Simulation summary

compound  symmetry  system  method  remark  result
HgScInSnS6  #109  (110) facet  r²SCAN+rVV10  -  surface energy 0.50 J/m2
Mg11Zn4InS16  #121  -  DFT-r2SCAN  -  theoretical band gap 0.39 eV
K2CuNbOTe3  #14  -  DFT-r2SCAN  -  bulk modulus 18 GPa
CaHf4N6  Cmcm  (130) surface  DFT-r2SCAN  on (130), C next to Hf, H to Hf and N  barrier to splitting gaseous CH4 in r2SCAN 0.72 eV; barrier to splitting adsorbed CH4 in r2SCAN 0.88 eV; transition-state energy for splitting CH4 in r2SCAN 0.72 eV
Tl2MgSiO4  #7  nitrogen at the oxygen position  the study of a defect (r²SCAN, against HSE06's band edges)  -  defect's formation energy in mid-gap, under the growth that favours it 3.51 eV
ScHf5O11(OH)  #14  -  DFT-r2SCAN  -  elongation of the equilibrium shape 1.14; flatness of the equilibrium shape 2.53; share of the equilibrium shape on its main form of face 53 %; mean surface energy of the equilibrium shape 1.01 J/m²; formation energy of a 5 nm particle -3.478 eV per atom; sphericity of the equilibrium shape 0.78
Cu12CdZn5Ge5PoSe24  #5  -  DFT-HSE06  -  energy above competing phases 18 meV/atom
ErY2CuO6  #1  -  DFT-r2SCAN  -  formation energy -3.09 eV/atom